Q: What does DFT-PBE give for TaMoRu4B4 in P1?
A: The magnetization M is 0.00 Bohr magnetons per atom.

Task: estimate the rev-vdW-DF2 result for CaSb₂Te₄ in R3̄m.
Answer: volume per atom 33.0 Å³ per atom

Q: What does r2SCAN+rVV10 give for PtSeI in P4₂/mmc?
A: The volume per atom is 26.6 Å³ per atom.

Q: What does r2SCAN+rVV10 give for InTa₂S₄ in P3m1?
A: The ΔEf is -1.07 eV atom⁻¹.

Task: estimate the r2SCAN+rVV10 result for LaPaO₄ in R3̄m.
Answer: volume per atom 14.1 Å³ per atom

Q: What does DFT-r2SCAN give for NaPd₃Sn₂ in P6mm?
A: The intrinsic resistivity at 300 K is 33.6 μΩ·cm.

Q: What does DFT-r2SCAN give for YIr₃C in Pm3̄m?
A: The ΔEf is -0.25 eV atom⁻¹.

Q: What does DFT-r2SCAN give for kyawthuite (BiSbO₄) in C2/c?
A: The D_calc is 8.31 g cm⁻³, the energy relative to competing phases is -73 meV per atom and the cohesion energy is 4.21 eV atom⁻¹.